- Mg3Y2Co2 (Cmmm), (100) surface, 3.7 Å film: DFT-HSE06 work function 3.2 eV
- Cu8 In1 (I4/mmm): PET-OMat-S (machine-learned potential) C44 61.08 GPa, Hill-averaged Poisson ratio 0.358, speed of sound (longitudinal, polycrystalline) 4.482 km s⁻¹, transverse sound velocity vt of the polycrystalline aggregate 2.108 km s⁻¹, θD^el 301.2 K
- Nb2 Ru1 (P-3m1), neutral missing Nb atom (V_Nb) (next to 3 Nb and 5 Ru), 54-atom supercell: AM05 density of electronic states g(E) within roughly 0.4 eV on either side of the Fermi level 0.654 states/eV per atom
- O5 Sb1 Ta1 (Pmc21): DFT-PBEsol (remark: doubtful: a reported test of magnetic order or of stability may not show what is said of it) average electronic part of the relative permittivity 4.679
- Al3NP2 (Imm2), O substituting for N, 1 in 9: OFR2 (remark: doubtful: it includes the strain energy of another functional's geometry) substitution energy E_sub -1.6 eV
- (010)-oriented B6 Ni3 Y2 surface (Cmmm), 4.3 Å thin film: DFT-PBEsol work function 3.0 eV
- ordered Sn1.5GeSi0.5N4 (Cm), neutral Si-on-Sn antisite (Si_Sn) (4-fold site), relative to the pure elements, supercell of 28 atoms: DFT-HSE06 (remark: doubtful: it includes the strain energy of another functional's geometry) E_f -1.6 eV
- ordered LiHf0.5Ti0.5RhPb (P-4m2): LAK atomic volume 17 Å³ per atom